Q: What does r²SCAN on HSE06 geometries give for the point defect Pb$_{Hf}$ in baddeleyite-type HfO$_{2}$ (charge +1, spin 1/2, about C1 symmetry, nucleus: Hf with 7 O at 2.04 to 2.21 Å, 2.14 Å from the atom with the most spin) (remark: the isotropic part lacks core polarization)?
A: The isotropic component of the ¹⁷⁷Hf hyperfine tensor is -16.5 MHz and the axial part (A∥ − A$_{iso}$)/2 of the ¹⁷⁷Hf hyperfine tensor is -0.58 MHz.